Simulation summary

rev-vdW-DF2 run on TlCdF2Br (P4mm, no. 99) finished: reciprocal of the direction-averaged inverse hole effective mass = 1.676 mₑ
WC run on B6Sb (R-3m) finished: reciprocal of the direction-averaged inverse hole effective mass = 0.521 mₑ
DFT-LDA run on Mg2Ga2S2Se3 (P-3m1) finished: reciprocal of the direction-averaged inverse hole effective mass = 0.466 mₑ
EV93 run on Zn3TeSe2 (I212121, no. 24) (remark: doubtful) finished: reciprocal of the direction-averaged inverse hole effective mass = 0.413 mₑ
GGA-PBEsol run on BeCu2Br4 (I-42m) finished: reciprocal of the direction-averaged inverse hole effective mass = 1.038 mₑ, VRH shear modulus G = 13.49 GPa, aggregate Young's modulus Y (VRH) = 35.13 GPa, stiffness matrix element C11 = 40.11 GPa, stiffness matrix element C12 = 18.86 GPa
DFT-LDA run on SnGeS2Se2 (Cm, no. 8) (remark: doubtful: differences from other cells or methods may come from unequal k-meshes, smearings or other settings) finished: reciprocal of the direction-averaged inverse hole effective mass = 0.534 mₑ
r²SCAN run on CoSb2O3Br2 (P-1), sheet, 1 layer (remark: not the ground state) finished: reciprocal of the direction-averaged inverse hole effective mass = 1.434 mₑ, max. atomic spin moment m_s = 2.541 μB
mBJ run on CaAlGeO4F (C2/c, no. 15) finished: reciprocal of the direction-averaged inverse hole effective mass = 2.843 mₑ
optB88-vdW run on LiBa2AlS4 (P21/m) finished: reciprocal of the direction-averaged inverse hole effective mass = 0.836 mₑ
PBEsol+D3 run on Cs2SnCl3Br (I4mm, no. 107) finished: reciprocal of the direction-averaged inverse hole effective mass = 0.225 mₑ
rVV10 run on TiP2S6 (R3, no. 146), freestanding sheet, 2L finished: reciprocal of the direction-averaged inverse hole effective mass = 1.727 mₑ
r2SCAN+D4 run on 4H-CdBr2, freestanding sheet, 1L nanosheet (remark: doubtful) finished: reciprocal of the direction-averaged inverse hole effective mass = 0.986 mₑ
BEEF-vdW run on SrMg3C8 (Cm, no. 8) (remark: doubtful) finished: reciprocal of the direction-averaged inverse hole effective mass = 5.314 mₑ
GGA-PBEsol run on FrRbK2Br2Cl2 (P2/m) (remark: doubtful) finished: reciprocal of the direction-averaged inverse hole effective mass = 1.505 mₑ
LAK run on Sn2BO3Cl (P321, no. 150) finished: reciprocal of the direction-averaged inverse hole effective mass = 1.132 mₑ
SCAN+rVV10 run on Ca2BiF (P4/nmm) finished: reciprocal of the direction-averaged inverse hole effective mass = 0.328 mₑ
rVV10 run on H3CdSI3 (P1, no. 1), freestanding sheet, 2L finished: reciprocal of the direction-averaged inverse hole effective mass = 1.264 mₑ
r²SCAN run on Zn2ZrSn3O10 (Cm) (remark: doubtful) finished: reciprocal of the direction-averaged inverse hole effective mass = 1.625 mₑ
r²SCAN run on Cs8S2TeSe (C2/m, no. 12) (remark: doubtful) finished: reciprocal of the direction-averaged inverse hole effective mass = 2.385 mₑ
r2SCAN+D4 run on Rb3AuI2 (I4/mmm, no. 139) (remark: doubtful) finished: reciprocal of the direction-averaged inverse hole effective mass = 1.996 mₑ
r²SCAN run on Al4Te3SSe2 (Cm, no. 8) finished: reciprocal of the direction-averaged inverse hole effective mass = 0.353 mₑ, VRH shear modulus G = 10.88 GPa, aggregate Young's modulus Y (VRH) = 28.48 GPa, enthalpy of mixing ΔH_mix from the I41md end members Al2S2Se and Al2Te2Se = 10.51 meV per atom, Poisson's ratio (Voigt–Reuss–Hill average) = 0.308, polycrystalline longitudinal sound velocity = 3.328 km s⁻¹
rVV10 run on BiSbSeTe2 (Cm), sheet, 1 layer finished: reciprocal of the direction-averaged inverse hole effective mass = 0.496 mₑ
r2SCAN+rVV10 run on PbGe2F6 (C2/m, no. 12) finished: reciprocal of the direction-averaged inverse hole effective mass = 1.411 mₑ
DFT-LDA run on LaH2I (R-3m, no. 166), freestanding sheet, 2L finished: reciprocal of the direction-averaged inverse hole effective mass = 1.075 mₑ
HISS run on KGaH2 (Cmcm, no. 63) (remark: doubtful) finished: reciprocal of the direction-averaged inverse hole effective mass = 0.323 mₑ
GGA-PBEsol run on BaTiV2O8 (P-3m1, no. 164) (remark: doubtful) finished: reciprocal of the direction-averaged inverse hole effective mass = 2.167 mₑ
HSE06+D3(BJ) run on PbCdBr2I2 (C2/m, no. 12), freestanding sheet, 2L (remark: doubtful) finished: reciprocal of the direction-averaged inverse hole effective mass = 0.722 mₑ
GGA-PBEsol run on LaY2AlO6 (R3, no. 146) finished: reciprocal of the direction-averaged inverse hole effective mass = 1.467 mₑ, VRH shear modulus G = 68.17 GPa, aggregate Young's modulus Y (VRH) = 177.6 GPa, stiffness matrix element C11 = 291.2 GPa, stiffness matrix element C12 = 117.5 GPa, stiffness matrix element C13 = 79.93 GPa
r²SCAN run on SrPb2Zr3F18 (Immm, no. 71) (remark: doubtful) finished: reciprocal of the direction-averaged inverse hole effective mass = 1.142 mₑ
GGA-PBEsol run on LiGeBiTe3 (P3m1) finished: reciprocal of the direction-averaged inverse hole effective mass = 0.290 mₑ, VRH shear modulus G = 23.21 GPa, aggregate Young's modulus Y (VRH) = 57.96 GPa, stiffness matrix element C11 = 77.03 GPa, stiffness matrix element C12 = 20.95 GPa
DFT-LDA run on BiSbSTeSe (Cm, no. 8) finished: reciprocal of the direction-averaged inverse hole effective mass = 0.285 mₑ
optB86b-vdW run on Sr2SnI6 (C2/m, no. 12) finished: reciprocal of the direction-averaged inverse hole effective mass = 1.204 mₑ